DFT results

Q: What does LDA give for NiIr3 (space group Pm-3m)?
A: The calculated band gap is 0.0 eV.

Task: estimate the WC result for Ba2LaBiO6 (space group R-3).
Answer: calculated band gap 1.7 eV
In the lab, Ba2LaBiO6 (phase not stated) shows an optical gap of 1.77 eV (powder, diffuse reflectance).

Q: What does WC give for KAsF6 (space group R-3)?
A: The calculated band gap is 4.9 eV.

Task: estimate the HSE06 result for Co3Ni (space group Pm-3m) (at 1.5 GPa).
Answer: calculated band gap 0.0 eV

Q: What does HSE06 give for MgCdZn2Te2S2 (space group Cm)?
A: The calculated band gap is 2.1 eV.

Q: What does PBEsol give for BaBiO2Br (space group I4mm)?
A: The calculated band gap is 1.9 eV.

Task: estimate the DD-RSH-CAM result for Sr2TeBrCl (space group P3m1).
Answer: calculated band gap 4.7 eV

Q: What does HISS give for ScPt2 (space group I4/mmm)?
A: The calculated band gap is 0.0 eV.
As measured, ScPt2 (Laves, Fd-3m) has a band gap of 0 eV (a metal, no gap).

Q: What does HLE17 give for ScSbO3 (space group R3m)?
A: The calculated band gap is 4.1 eV.

Task: estimate the AM05 result for GeSe2 (space group P3121).
Answer: calculated band gap 1.2 eV
As measured, GeSe2 (amorphous) has an optical gap of 2.2 eV (optical absorption).

Task: estimate the Hartree-Fock result for LaAuSe2 (space group Pnnm) (cell parameters taken from LaAuS2).
Answer: calculated band gap 7.2 eV

Task: estimate the GW (G0W0@PBEsol) result for VGeSb (space group I4mm).
Answer: calculated band gap 0.0 eV